First-principles data

Task: estimate the LDA result for Ag₂CdGeS₄ [I-42m] (remark: doubtful: it includes the strain energy of another functional's geometry).
Answer: ΔHf -0.37 eV per atom

Q: What does M11-L give for KAuBr2 [R-3m]?
A: The computed band-gap energy is 3.07 eV.